Compound, Symmetry, System, Method, Remark, Static dielectric constant
Co4P4SeS3, R3, "+2.4% biaxial strain in the (10-10) plane, other dimensions held", DFT-PBEsol, doubtful, 29